Simulation summary

DFT-LDA run on Sc-doped polar orthorhombic Hf₀.₅Zr₀.₅O₂ (Pca2₁) with Sc on 6.25% of cation sites and charge-compensating vacancies on 1.56% of O sites, (001) epitaxial film, biaxial strain of +2%, alloy modelled by one Hf₁₅Zr₁₅Sc₂O₆₃ SQS, spatially uniform switching where the spacer layers turn polar and the polar layers turn into spacers (remark: not checked against measurements) finished: energy barrier for polarization reversal = 23.6 meV per formula unit, ΔE between final and initial polarization states, E_final − E_initial, with dopants kept on their original sites = 8.4 meV per formula unit, spontaneous polarization Ps (half the switched charge along c) = 46.9 μC cm⁻²
HSE06 on r2SCAN+rVV10 geometries run on w-AlN with 12.5% O on the anion sublattice and 4.17% compensating vacancies on the cation sublattice, free of stress, Al₄₆N₄₂O₆ per cell, coherent 180° polarization switching through the hexagonal layered form (remark: not checked against measurements) finished: energy barrier for polarization reversal = 190.4 meV per formula unit